Calculated properties

Calculations on a C interstitial defect in wurtzite aluminum nitride in P63mc, No. 186 (net spin 0 μB at charge +4 and 1 μB at charge +3) with HISS (remark: one charge is never the lowest (negative U); the same atoms are lower as another defect; an unsure charge correction; this method missed its lab check) yield a transition level (4+/3+) above Ev of 1.66 eV and a transition level (4+/3+) below Ec of 4.96 eV.